DFT results

Task: estimate the transition-state theory on r2SCAN+rVV10 (no better than guessing on published processes) result for the initial uptake of bis(cyclopentadienyl)ruthenium after the inhibitor aniline (100 Pa; a layer with a one-molecule gap in each cell wherever it stays) on clean TiN(100) vs. a-SiO2 with 4.1 OH/nm² (precursor at 10 Pa) (remark: this method missed its lab check on sticking probabilities; first steps on ideal surfaces, not a film's selectivity; one patch of a glass that a learned potential made; the limits are for a further step that takes 1 s or no time; the slab has a lower form; this approach missed its lab check on selectivity; uptake on TiN(100) is rough).
Answer: lower limit of log10 of the uptake rate on TiN(100) over that on SiO2 (150 °C) 16.4 and upper limit of log10 of the uptake rate on TiN(100) over that on SiO2 (150 °C) 18.2